Computed values

ωB97M-V/SMD//B3LYP-D4 with 12 explicit outer waters gives the C7H3NO4 dianion in water (singlet; ligand, in any protonation state: dipicolinate) (remark: a structure keeps a stray imaginary mode) a ⟨Σq_IAO⟩ of the outer waters of -0.63 e.